transition-state theory on r2SCAN+rVV10 gives the reaction HfCp(NMe2)3 → C11H22HfN3* + H* (by C-H scission; HfCp(NMe2)3 = (cyclopentadienyl)tris(dimethylamido)hafnium) on bare NiAl(110) surface (supercell area 0.92 nm², p_gas = 10 Pa) (remark: this method missed its lab check on sticking probabilities) a log10 of the reverse rate constant in s⁻¹ at 250 °C of 4.8 and a lg of the reactive collision probability at the surface at 250 °C of -5.6.

transition-state theory on optB88-vdW//r2SCAN+rVV10 gives tricarbonyl(trimethylenemethane)ruthenium adsorbed on a full inhibitor layer of octylphosphonic acid (bound by OctPO3H2 → PC8H18O3* + ½ H2; 5.7 per nm²), less one molecule per cell, on bare Ru(0001) (1.57 nm² cell) (remark: not checked against measurements; the reference layer relaxed to a lower form; with estimated vibrations) a molecular desorption activation energy from the local Arrhenius slope at 250 °C of 0.73 eV, a 150 °C rate constant for desorption as the intact molecule, as log10(k/s⁻¹) of 8.9, a 250 °C rate constant for desorption as the intact molecule, as log10(k/s⁻¹) of 10.6 and a 350 °C rate constant for desorption as the intact molecule, as log10(k/s⁻¹) of 11.7.

r2SCAN+rVV10 predicts that the reaction MoO2Cl2 → MoO2Cl* + Cl* at a full inhibitor layer of methanethiol (bound by MeSH → CH3S* + ½ H2; 6.2 per nm²) on bare TiN(100) surface (1.78 nm² surface unit cell) (remark: other bonds change too) has a length of the reacting Mo–Cl bond in the transition-state structure of 3.49 Å and a length of the reacting Cl–Ti bond in the transition-state structure of 2.87 Å.

transition-state theory on ωB97M-V//r2SCAN+rVV10 predicts that the reaction Si(nPr)Cl3 → Si(nPr)Cl2* + Cl* (Si(nPr)Cl3 = trichloro(propyl)silane) on amorphous HfO2 surface with an OH density of 6.7 nm⁻² (supercell area 1.19 nm², p_gas = 10 Pa) (remark: r2SCAN+rVV10 missed its lab check on sticking probabilities; a lower path may exist; includes a rearrangement of the surface; one patch of a glass that a learned potential made; other bonds change too; the product can fall back, so it assumes a further step that takes 1 s; with estimated vibrations) has a log10(net TOF / s⁻¹) at 150 °C, without competing reactions of 2.6, a log10(net TOF / s⁻¹) at 250 °C, without competing reactions of 1.6, a log10(net TOF / s⁻¹) at 350 °C, without competing reactions of -0.4 and a log10(net TOF / s⁻¹) at 450 °C, without competing reactions of -2.4.

transition-state theory on HSE06-D3(BJ)//r2SCAN+rVV10 predicts that the reaction Mo(PhEt)2 → Mo(PhEt)* + PhEt (Mo(PhEt)2 = bis(ethylbenzene)molybdenum) on (101) surface of α-cristobalite SiO2 with 4.9 single Si-OH groups per nm² (supercell area 1.63 nm², p_gas = 10 Pa) (remark: r2SCAN+rVV10 missed its lab check on sticking probabilities; a lower path may exist; the products lie above the transition state) has a log10 of the rate constant from the adsorbed state in s⁻¹ at 250 °C of -12.7.

transition-state theory on optB88-vdW//r2SCAN+rVV10 gives (cyclopentadienyl)trimethoxohafnium adsorbed on a full inhibitor layer of butanethiol (bound by BuSH → C4H9S* + ½ H2; 6.1 per nm²) on clean W(110) surface (1.48 nm² surface unit cell) (remark: not checked against measurements; with estimated vibrations) a 150 °C rate constant for desorption as the intact molecule, as log10(k/s⁻¹) of 12.6.

rev-vdW-DF2//r2SCAN+rVV10 predicts that the reaction C4H9S* → C4H8 + SH* at a full inhibitor layer of butanethiol (bound by BuSH → C4H9S* + ½ H2; 5.6 per nm²) on bare Cu(110) (1.08 nm² cell) (remark: r2SCAN+rVV10 missed its lab check on layers' densities and losses; other bonds change too) has an activation barrier of 1.61 eV.

transition-state theory on rev-vdW-DF2//r2SCAN+rVV10 gives the reaction MoO2Cl2 → MoO2Cl* + Cl* at a full inhibitor layer of butanethiol (bound by BuSH → C4H9S* + ½ H2; 5.0 per nm²) on Mo(110) + (2×1)-O(3-fold hollow) at θ = 1/2 (supercell area 1.82 nm², p_gas = 10 Pa) (remark: not checked against measurements; from a constrained structure, not a true saddle; the inhibitors move aside, over an unknown barrier; the product can fall back, so it assumes a further step that takes 1 s; the top may be a constrained point on the way into the layer; with estimated vibrations) a log10(net TOF / s⁻¹) at 250 °C, without competing reactions of -17.7, a log10(net TOF / s⁻¹) at 400 °C, without competing reactions of -17.0 and a log10(net TOF / s⁻¹) at 550 °C, without competing reactions of -16.6.

r2SCAN+rVV10 gives the reaction Ru(EtCp)* + H2 → RuH(EtCp)* + H* (with that H on an atom that held the fragment) on AlN(0001), with NH2 on three in four of the top Al atoms and NH3 on the rest, carrying the product of N-H* + Ru(EtCp)(NC4H4) → N-Ru(EtCp)* + pyrrole (1.00 nm² cell) (remark: not checked against measurements; the polar slab has an unscreened field; the precursor's own reaction is doubtful) an activation barrier from the adsorbed state of 0.86 eV, a ΔE_TS (vs. separated reactants) of 0.78 eV and a ΔE_r for forming the adsorbed products from the non-interacting reactants of -0.18 eV.

transition-state theory on HSE06-D3(BJ)//r2SCAN+rVV10 predicts that the reaction N-H* + Ru(EtCp)(NC4H4) → N-Ru(EtCp)* + pyrrole (Ru(EtCp)(NC4H4) = (ethylcyclopentadienyl)(pyrrolyl)ruthenium) on amorphous Si3N4 with 4.3 NH2 and 4.3 NH per nm² (1.16 nm² cell, gas at 10 Pa) (remark: r2SCAN+rVV10 missed its lab check on sticking probabilities; its edge-sharing tetrahedra may be unusually reactive; one patch of a glass that a learned potential made; the slab has a lower form) has a lg of the reactive collision probability at the surface at 250 °C of -8.4.

transition-state theory on optB88-vdW//r2SCAN+rVV10 gives the reaction Si-H* + MoO2Cl2 → Si-(MoO2Cl2·H)* on Si0.5Ge0.5(100)-(2×1), with one H on each dimer atom (1.22 nm² cell, gas at 10 Pa) (remark: r2SCAN+rVV10 missed its lab check on sticking probabilities; one random arrangement of the alloy; with estimated vibrations) an Arrhenius activation energy E_a with the adsorbed state as initial state, T = 250 °C of 0.61 eV, a log10 of the rate constant from the adsorbed state in s⁻¹ at 250 °C of 6.3, a log10 of the reverse rate constant in s⁻¹ at 250 °C of 5.2 and a log10 of the one-way (forward) rate per site in s⁻¹ at 250 °C, with no reverse reaction of -2.0.

optB88-vdW//r2SCAN+rVV10 predicts that the reaction C2H3O2* + H2 → AcOH + H* at a full inhibitor layer of acetic acid (bound by AcOH + OH* → C2H3O2* + H2O; 3.4 per nm²) on amorphous WO3 slab with a surface OH density of 4.1 per nm², modeling the native oxide on tungsten (1.46 nm² surface unit cell) (remark: r2SCAN+rVV10 missed its lab check on layers' densities and losses; one patch of a glass that a learned potential made; other bonds change too; the reference surface relaxed to a lower form) has an energy of the separated products relative to the separated reactants of 0.98 eV.

transition-state theory on HSE06-D3(BJ)//r2SCAN+rVV10 predicts that the reaction Si-H* + SnCl4 → Si-SnCl3* + HCl on H-capped silicon (100)-(2×1) surface, one H on each atom of the dimers (supercell area 1.18 nm², p_gas = 10 Pa) (remark: r2SCAN+rVV10 missed its lab check on sticking probabilities; an approximate top, which may be no true saddle) has a log10(net TOF / s⁻¹) at 150 °C, without competing reactions of -7.4, a log10(net TOF / s⁻¹) at 250 °C, without competing reactions of -5.8, a log10(net TOF / s⁻¹) at 350 °C, without competing reactions of -4.8 and a log10(net TOF / s⁻¹) at 450 °C, without competing reactions of -4.0.

transition-state theory on optB88-vdW//r2SCAN+rVV10 predicts that the reaction HfCl4 → HfCl3* + Cl* at a full inhibitor layer of butylphosphonic acid (bound by BuPO3H2 → PC4H10O3* + H*; 2.8 per nm²), less one molecule per cell, on wurtzite CoO(0001) with 5.7 bridging OH per nm² (a model of cobalt's native oxide) (1.40 nm² cell, gas at 10 Pa) (remark: not checked against measurements; from a constrained structure, not a true saddle; in the adsorbed product the ligand only bridges to the surface; no saddle was found; the product can fall back, so it assumes a further step that takes 1 s; this method nearly closes the oxide's gap; with estimated vibrations) has a log10(net TOF / s⁻¹) at 150 °C, without competing reactions of -1.2, a log10(net TOF / s⁻¹) at 250 °C, without competing reactions of -0.8 and a log10(net TOF / s⁻¹) at 350 °C, without competing reactions of -0.4.

r2SCAN+rVV10 gives the reaction Hf(OiPr)4 → C12H27HfO4* + H* (by C-H scission; Hf(OiPr)4 = tetraisopropoxohafnium) on clean Co(0001) surface (1.47 nm² surface unit cell) a C–H separation at the saddle point for the bond that breaks of 1.59 Å and a lower bound on the magnitude of the imaginary vibrational frequency at the transition state of 717 1/cm.

r2SCAN+rVV10 predicts that MoO2Cl2 adsorbed on a full inhibitor layer of (dimethylamino)dimethyl(octyl)silane (bound by SiMe2(nOct)(NMe2) + H* → SiC10H23* + C2H7N; 2.7 per nm²) on amorphous Al2O3 with 7.2 OH per nm² (1.11 nm² cell) (remark: not checked against measurements; one patch of a glass that a learned potential made; the slab has a lower form) has a molecular adsorption energy (negative if bound) of -0.63 eV.

r2SCAN+rVV10 predicts that the reaction C4H9S* → C4H8 + SH* at a full inhibitor layer of butanethiol (bound by BuSH → C4H9S* + H*; 4.4 per nm²) on unpassivated (010)-oriented NiSi (Pnma axes, with b the smallest lattice constant) (1.13 nm² surface unit cell) (remark: this method missed its lab check on layers' densities and losses; the slab has a lower form) has an activation barrier of 1.47 eV, an energy of reaction to the adsorbed products of 0.98 eV, an energy of reaction to the separated products of 1.58 eV and an energy required to desorb the gaseous product of 0.60 eV.

transition-state theory on optB88-vdW//r2SCAN+rVV10 predicts that the reaction Mo(PhEt)2 → C16H19Mo* + H* (by C-H scission; Mo(PhEt)2 = bis(ethylbenzene)molybdenum) on native oxide of molybdenum, modeled as amorphous MoO3 with 4.1 OH per nm² (supercell area 1.46 nm², p_gas = 10 Pa) (remark: r2SCAN+rVV10 missed its lab check on sticking probabilities; a higher saddle may lie on the way; a lower path may exist; one patch of a glass that a learned potential made; the product can fall back, so it assumes a further step that takes 1 s; with estimated vibrations) has a log10(net TOF / s⁻¹) at 150 °C, without competing reactions of -20.7, a log10(net TOF / s⁻¹) at 250 °C, without competing reactions of -16.8, a log10(net TOF / s⁻¹) at 350 °C, without competing reactions of -14.2 and a log10(net TOF / s⁻¹) at 450 °C, without competing reactions of -12.3.